HSE06 on r2SCAN geometries run on a-In-Zn-O (cation ratio In:Zn = 1:5), In atom (bonded to 6 O; 3.05 Å from the defect) at an O vacancy (charge +2; the missing O was bonded to 4 Zn; nearest metals Zn at 1.7 Å, Zn at 2.4 Å, Zn at 2.7 Å, Zn at 2.9 Å and In at 3.1 Å) (remark: such values missed their lab check, which had only other elements; a learned potential made the glass; includes a lasting rearrangement of the glass) finished: ¹¹⁵In C_Q = 124 MHz
r2SCAN meta-GGA run on amorphous indium gallium zinc oxide with an atomic ratio of In:Ga:Zn = 3:1:1, In atom (bonded to 4 O and 1 H; to 5 O without the defect; 1.97 Å from the defect) at an O vacancy holding one H (charge -1; as H on metal; the missing O was bonded to 3 In and 1 Zn; nearest metals In at 2.0 Å, Zn at 2.2 Å, In at 2.3 Å, In at 2.3 Å and Ga at 3.0 Å) (remark: such values missed their lab check, which had only other elements; a learned potential made the glass; it may ionize in a larger cell; metals trap two of the electrons, and in HSE06 such forms are almost never as stable as charge +1; includes a lasting rearrangement of the glass; the sign means little, as η is near 1) finished: ¹¹⁵In C_Q = 184 MHz, ηQ = 0.95
r2SCAN meta-GGA run on a-In-Ga-O (cation ratio In:Ga = 2:1), In atom (bonded to 5 O; to 6 O without the defect; 3.73 Å from the defect) at an O vacancy (charge +2; the missing O was bonded to 2 In and 1 Ga; nearest metals Ga at 2.0 Å, In at 2.3 Å, In at 2.6 Å, Ga at 2.9 Å and Ga at 3.7 Å) (remark: such values missed their lab check, which had only other elements; a learned potential made the glass) finished: ¹¹⁵In C_Q = 287 MHz, ηQ = 0.61
r2SCAN with semicore states run on amorphous In-Ga oxide (In:Ga = 1:2), In atom (bonded to 6 O at 2.09 to 2.32 Å), defect-free, quenched sample 7 (remark: such values missed their lab check, which had only other elements; a learned potential made the glass) finished: ¹¹⁵In C_Q = 278 MHz
LAK on r2SCAN geometries run on a-In-Zn-O (cation ratio In:Zn = 2:1), In atom (bonded to 5 O; 3.14 Å from the defect) at interstitial H (charge -1; as a hydroxyl; nearest metals Zn at 2.4 Å, In at 2.8 Å, In at 2.9 Å, In at 3.0 Å and In at 3.1 Å) (remark: such values missed their lab check, which had only other elements; a learned potential made the glass; metals trap two of the electrons, and in HSE06 such forms are almost never as stable as charge +1) finished: ¹¹⁵In C_Q = -253 MHz
LAK on r2SCAN geometries run on a-In-Ga-O (cation ratio In:Ga = 3:1), In atom (bonded to 4 O; 3.06 Å from the defect) at an O vacancy (charge +2; the missing O was bonded to 2 In and 1 Ga; nearest metals Ga at 2.1 Å, In at 2.5 Å, In at 2.7 Å, In at 3.1 Å and In at 3.2 Å) (remark: such values missed their lab check, which had only other elements; a learned potential made the glass) finished: ¹¹⁵In C_Q = -222 MHz
LAK on r2SCAN geometries run on amorphous indium gallium zinc oxide with an atomic ratio of In:Ga:Zn = 10:1:1, In atom (bonded to 6 O; 3.98 Å from the defect) at an O vacancy holding two H (charge +2; as one H on metal and a hydroxyl; the missing O was bonded to 2 In and 1 Ga; nearest metals Ga at 1.8 Å, In at 2.0 Å, In at 2.3 Å, In at 3.2 Å and In at 3.5 Å) (remark: such values missed their lab check, which had only other elements; a learned potential made the glass) finished: ¹¹⁵In C_Q = -226 MHz
LAK on r2SCAN geometries run on amorphous indium gallium zinc oxide with an atomic ratio of In:Ga:Zn = 3:2:1, In atom (bonded to 4 O at 2.07 to 2.11 Å), quenched sample no. 5, free of defects (remark: such values missed their lab check, which had only other elements; a learned potential made the glass) finished: ¹¹⁵In C_Q = -270 MHz
LAK on r2SCAN geometries run on amorphous In2O3 (a-In2O3), In atom (with a share of the trapped electrons; neighbours O at 2.10, 2.16, 2.16 and 2.58 Å; nearest metal In at 2.75 Å; 3.05 Å from the defect) at interstitial H (charge -1; as a hydroxyl; nearest metals In at 2.6 Å, In at 2.7 Å, In at 2.7 Å, In at 2.9 Å and In at 2.9 Å) (remark: such values missed their lab check, which had only other elements; a learned potential made the glass; metals trap two of the electrons, and in HSE06 such forms are almost never as stable as charge +1; includes a lasting rearrangement of the glass) finished: ¹¹⁵In C_Q = -280 MHz, ηQ = 0.42
LAK on r2SCAN geometries run on amorphous indium gallium zinc oxide with an atomic ratio of In:Ga:Zn = 1:3:6, In atom (neighbours O at 2.05, 2.08, 2.16, 2.22 and 2.22 Å; nearest metal Zn at 2.97 Å; 2.37 Å from the defect) at an O vacancy (charge +2; the missing O was bonded to 1 In and 3 Zn; nearest metals Zn at 2.2 Å, Zn at 2.2 Å, Zn at 2.3 Å, In at 2.4 Å and Zn at 3.0 Å) (remark: such values missed their lab check, which had only other elements; a learned potential made the glass; includes a lasting rearrangement of the glass) finished: ¹¹⁵In C_Q = -269 MHz, ηQ = 0.49
r2SCAN with semicore states run on a-In-Zn-O (cation ratio In:Zn = 5:1), In atom (bonded to 6 O at 2.13 to 2.25 Å), quenched sample no. 5, free of defects (remark: such values missed their lab check, which had only other elements; a learned potential made the glass) finished: ¹¹⁵In C_Q = -112 MHz
r2SCAN meta-GGA run on amorphous indium gallium zinc oxide with an atomic ratio of In:Ga:Zn = 2:1:3, In atom (with a share of the trapped electrons; neighbours O at 2.07, 2.24, 2.24 and 2.61 Å; nearest metal Zn at 2.80 Å; 2.66 Å from the defect) at interstitial H (charge -1; as a hydroxyl; nearest metals Zn at 2.5 Å, In at 2.7 Å, Zn at 2.7 Å, Zn at 2.8 Å and In at 3.1 Å) (remark: such values missed their lab check, which had only other elements; a learned potential made the glass; metals trap two of the electrons, and in HSE06 such forms are almost never as stable as charge +1; includes a lasting rearrangement of the glass) finished: ¹¹⁵In C_Q = -383 MHz, ηQ = 0.13
LAK on r2SCAN geometries run on amorphous In-Zn oxide (In:Zn = 1:3), In atom (bonded to 5 O; 3.65 Å from the defect) at an O vacancy holding one H (charge +1; as H on metal; the missing O was bonded to 4 Zn; nearest metals Zn at 1.9 Å, Zn at 2.0 Å, Zn at 2.1 Å, Zn at 2.7 Å and Zn at 3.4 Å) (remark: such values missed their lab check, which had only other elements; a learned potential made the glass) finished: ¹¹⁵In C_Q = -128 MHz
HSE06 on r2SCAN geometries run on amorphous indium gallium zinc oxide with an atomic ratio of In:Ga:Zn = 2:1:2, In atom (bonded to 5 O; 2.85 Å from the defect) at interstitial H (charge -1; as a hydroxyl; nearest metals Zn at 2.5 Å, In at 2.8 Å, In at 3.0 Å, In at 3.1 Å and Zn at 3.2 Å) (remark: such values missed their lab check, which had only other elements; a learned potential made the glass; metals trap two of the electrons, and in HSE06 such forms are almost never as stable as charge +1) finished: ¹¹⁵In C_Q = -270 MHz
LAK on r2SCAN geometries run on amorphous indium gallium zinc oxide with an atomic ratio of In:Ga:Zn = 4:1:1, In atom (bonded to 4 O at 2.05 to 2.11 Å), quenched sample no. 7, free of defects (remark: such values missed their lab check, which had only other elements; a learned potential made the glass) finished: ¹¹⁵In C_Q = -215 MHz
LAK on r2SCAN geometries run on amorphous indium gallium zinc oxide with an atomic ratio of In:Ga:Zn = 2:1:1, In atom (bonded to 4 O and 1 H; to 6 O without the defect; 1.97 Å from the defect) at an O vacancy holding two H (charge 0; as two H on metals; the missing O was bonded to 1 In, 2 Ga and 1 Zn; nearest metals Ga at 1.7 Å, Zn at 1.8 Å, In at 2.2 Å, Ga at 3.1 Å and In at 3.7 Å) (remark: such values missed their lab check, which had only other elements; a learned potential made the glass) finished: ¹¹⁵In C_Q = 207 MHz
LAK on r2SCAN geometries run on amorphous indium gallium zinc oxide with an atomic ratio of In:Ga:Zn = 2:3:1, In atom (bonded to 5 O at 2.10 to 2.22 Å), quenched sample no. 7, free of defects (remark: such values missed their lab check, which had only other elements; a learned potential made the glass) finished: ¹¹⁵In C_Q = 186 MHz
HSE06 on r2SCAN geometries run on amorphous indium gallium zinc oxide with an atomic ratio of In:Ga:Zn = 5:1:6, In atom (bonded to 6 O; 3.15 Å from the defect) at interstitial H (charge -1; as H on metal; nearest metals Zn at 1.6 Å, In at 2.6 Å, Zn at 2.7 Å, Ga at 3.1 Å and Zn at 3.1 Å) (remark: such values missed their lab check, which had only other elements; a learned potential made the glass; usually not the lowest form at this charge; includes a lasting rearrangement of the glass) finished: ¹¹⁵In C_Q = -182 MHz
r2SCAN with semicore states run on a-In-Zn-O (cation ratio In:Zn = 1:1), In atom (bonded to 6 O at 2.08 to 2.47 Å), quenched sample no. 5, free of defects (remark: such values missed their lab check, which had only other elements; a learned potential made the glass) finished: ¹¹⁵In C_Q = 243 MHz
r2SCAN meta-GGA run on low-density a-InGaZnO4 (ρ = 4.75 g/cm³), In atom (bonded to 5 O; 3.28 Å from the defect) at an O vacancy holding one H (charge -1; as H on metal; the missing O was bonded to 3 In; nearest metals In at 1.7 Å, In at 1.7 Å, In at 2.2 Å, Zn at 3.1 Å and Zn at 3.3 Å) (remark: such values missed their lab check, which had only other elements; a learned potential made the glass; it may ionize in a larger cell; metals trap two of the electrons, and in HSE06 such forms are almost never as stable as charge +1) finished: ¹¹⁵In C_Q = -181 MHz, ηQ = 0.70
LAK on r2SCAN geometries run on amorphous In-Ga-Zn oxide (In:Ga:Zn = 3:1:2), In atom (bonded to 6 O; 3.30 Å from the defect) at interstitial H (charge +1; as a hydroxyl; nearest metals Zn at 2.3 Å, Zn at 2.5 Å, Zn at 2.8 Å, Ga at 3.1 Å and Zn at 3.1 Å) (remark: such values missed their lab check, which had only other elements; a learned potential made the glass; the sign means little, as η is near 1) finished: ¹¹⁵In C_Q = 62 MHz
HSE06 on r2SCAN geometries run on amorphous indium gallium zinc oxide with an atomic ratio of In:Ga:Zn = 1:4:1, In atom (bonded to 6 O; 2.67 Å from the defect) at interstitial H (charge +1; as a hydroxyl; nearest metals Ga at 2.3 Å, Ga at 2.6 Å, In at 2.7 Å, Zn at 3.0 Å and Ga at 3.2 Å) (remark: such values missed their lab check, which had only other elements; a learned potential made the glass) finished: ¹¹⁵In C_Q = 165 MHz
r2SCAN with semicore states run on a-In-Ga-O (cation ratio In:Ga = 1:1), In atom (bonded to 6 O at 2.15 to 2.34 Å), quenched sample no. 6, free of defects (remark: such values missed their lab check, which had only other elements; a learned potential made the glass; the sign means little, as η is near 1) finished: ¹¹⁵In C_Q = -166 MHz
r2SCAN meta-GGA run on amorphous indium gallium zinc oxide with an atomic ratio of In:Ga:Zn = 1:2:1, In atom (neighbours O at 2.06, 2.12, 2.18, 2.31 and 2.63 Å; H at 1.76 Å; nearest metal Ga at 3.12 Å; 1.76 Å from the defect) at an O vacancy with two H 2.2 and 4.7 Å away (charge +2; as one H on metal and a hydroxyl; the missing O was bonded to 2 In, 1 Ga and 1 Zn; the metals nearest to the vacant site are Zn at 2.0 Å, Ga at 2.1 Å, In at 2.5 Å, In at 2.9 Å and Ga at 3.2 Å) (remark: such values missed their lab check, which had only other elements; a learned potential made the glass) finished: ¹¹⁵In C_Q = -346 MHz, ηQ = 0.48